GAM predicts that SrSbO2Cl (space group Cmcm) has a hole effective mass mh* harmonically averaged over directions of 2.776 m0, a VRH shear modulus G of 17.55 GPa, a Hill-averaged Young's modulus of 46.40 GPa, a VRH Poisson's ratio of 0.322, an isotropic aggregate VP of 3.820 km s⁻¹ and a transverse wave speed cT in a polycrystalline solid of 1.957 km s⁻¹.
vdW-DF gives RbScSe2 (space group #166) a hole effective mass mh* harmonically averaged over directions of 0.431 m0, a VRH shear modulus G of 25.16 GPa, a Hill-averaged Young's modulus of 62.36 GPa, a C11 of 74.71 GPa and a C12 of 21.57 GPa.
BEEF-vdW gives Sr2BiCl (space group #166) a hole effective mass mh* harmonically averaged over directions of 0.346 m0, a VRH shear modulus G of 9.62 GPa, a Hill-averaged Young's modulus of 24.84 GPa, a C11 of 39.91 GPa and a C12 of 17.70 GPa.
r2SCAN+D3(BJ)-ATM gives Cd2Si2P3Bi (space group #5) a hole effective mass mh* harmonically averaged over directions of 0.174 m0.
PBEsol gives TlHI2 (space group #140) a hole effective mass mh* harmonically averaged over directions of 0.420 m0, a VRH shear modulus G of 6.83 GPa, a Hill-averaged Young's modulus of 17.97 GPa, a C11 of 29.25 GPa, a C12 of 16.98 GPa and a C13 of 11.86 GPa.
r²SCAN predicts that Mg2Zn5S7 (space group #160) has a hole effective mass mh* harmonically averaged over directions of 0.601 m0.
rVV10 gives SbNSe (space group #14) a hole effective mass mh* harmonically averaged over directions of 0.303 m0, a highest Γ-point phonon frequency of the simulation cell of 2284 cm^-1 and a VRH Poisson's ratio of 0.264.
r²SCAN predicts that In3Al3P5As (space group #8) has a hole effective mass mh* harmonically averaged over directions of 0.339 m0.
r²SCAN predicts that Cu3PSSe3 (space group #8) has a hole effective mass mh* harmonically averaged over directions of 0.280 m0.
r²SCAN predicts that GaAl2BN4 (space group #121) has a hole effective mass mh* harmonically averaged over directions of 0.613 m0.
mBJ gives MgCu2SnSeTe3 (space group Cm) a hole effective mass mh* harmonically averaged over directions of 0.345 m0.
PBEsol predicts that Al3P2As (space group #44) has a hole effective mass mh* harmonically averaged over directions of 0.352 m0, a VRH shear modulus G of 43.60 GPa, a Hill-averaged Young's modulus of 111.1 GPa, a VRH Poisson's ratio of 0.274 and a Vickers hardness predicted by an empirical model of 6.583 GPa.
PBEsol+D3(BJ) predicts that As4Se5 (space group #11) (remark: doubtful) has a hole effective mass mh* harmonically averaged over directions of 0.791 m0.
SOGGA11 predicts that Be2CdZn2Se5 (space group #160) has a hole effective mass mh* harmonically averaged over directions of 0.471 m0.
mTASK predicts that AgCdHgGaTe4 (space group #82) has a hole effective mass mh* harmonically averaged over directions of 0.214 m0.
r2SCAN+D3(BJ) gives Cd3HgZn2Se6 (space group #156) a hole effective mass mh* harmonically averaged over directions of 0.260 m0.
PBEsol predicts that SrCaAuP (space group #216) has a hole effective mass mh* harmonically averaged over directions of 0.130 m0, a VRH shear modulus G of 28.81 GPa, a Hill-averaged Young's modulus of 73.66 GPa, a C11 of 118.5 GPa and a C12 of 23.78 GPa.
EV93 gives SnC7 (space group #215) a hole effective mass mh* harmonically averaged over directions of 0.364 m0.
r²SCAN predicts that CaSnN2O8 (space group #12) (remark: doubtful) has a hole effective mass mh* harmonically averaged over directions of 2.302 m0.
PBEsol+D3 gives CaAuO2 (space group #12) a hole effective mass mh* harmonically averaged over directions of 0.546 m0.
HSE06 gives Cd2Si2AsN3 (space group C2) a hole effective mass mh* harmonically averaged over directions of 0.655 m0.
r2SCAN+D3(BJ) predicts that Al4SeS3Cl4 (space group #156) (remark: doubtful) has a hole effective mass mh* harmonically averaged over directions of 1.373 m0.
MS-PBEl predicts that BaBiSbO6 (space group #149) (remark: doubtful) has a hole effective mass mh* harmonically averaged over directions of 5.999 m0.
LAK predicts that ZrAuAl (space group #216) has a hole effective mass mh* harmonically averaged over directions of 0.340 m0.